HSE06@PBE run on LiBaGaP2 (space group I-4m2) finished: calculated minimum direct energy gap = 1.161 eV
PBE+D3(BJ) run on 1T-SnSe2 (space group P-3m1), +2% uniaxial strain along [1-100] finished: calculated minimum direct energy gap = 0.601 eV; vs observed: unstrained SnSe2 (CdI2 type (C6), P-3m1): smallest direct gap = 1.62 eV (direct transition, optical absorption)
r2SCAN run on In₂AlP₃ (space group P3m1, No. 156) finished: atomic volume = 23.9 A^3/atom
HSEsol run on Na₂LiFeF₆ (space group P3̄m1, No. 164) finished: calculated VBM–CBM gap = 4.84 eV
PET-OMAD-S (machine-learned potential) run on rocksalt LaN (space group Fm3̄m, No. 225) finished: G_VRH = 52.22 GPa, aggregate Young's modulus Y (VRH) = 142.3 GPa, c11 = 243.7 GPa, c12 = 136.3 GPa, c44 = 51.26 GPa
PBE+D3(BJ) run on ReMoS₂Te₂ (space group P3m1, No. 156), biaxial ε∥ = -1%, (0001) plane finished: near-Fermi-level density of states (DOS, window half-width ≈ 0.2 eV) = 0.411 states/eV per atom, strain-induced change in total energy = 2.414 meV/atom, average in-plane normal stress (+ tensile, − compressive) = -1.813 GPa
PBEsol run on HfZrO₄ (space group Pmmn, No. 59) (remark: doubtful: it includes the strain energy of another functional's geometry) finished: formation energy from the elements = -3.58 eV per atom
PBE+D3(BJ) run on PtSSe (space group P63mc) finished: near-Fermi-level density of states (DOS, window half-width ≈ 0.2 eV) = 0.575 states/eV per atom
LDA run on Si (remark: without LO-TO splitting) finished: ω_max(Γ) = 512 1/cm; vs observed: highest zone-centre phonon = 520.2 cm⁻¹ (diamond, single crystal, 298 K, Raman scattering)
LDA run on MoCoSi (space group P6̄2m, No. 189), lattice fixed to that of MoCoGe finished: near-Fermi-level density of states (DOS, window half-width ≈ 0.2 eV) = 1.452 states/eV per atom, largest single-site spin moment (m_max) = 0.000 μB
SevenNet-l3i5 (machine-learned potential) run on Hg2TiMnO6 (space group P4/mmm) (remark: without LO-TO splitting) finished: ω_max(Γ) = 634 1/cm
r2SCAN run on Sr₂ZrRuO₆ (space group I4/m, No. 87) finished: formation energy from the elements = -2.87 eV per atom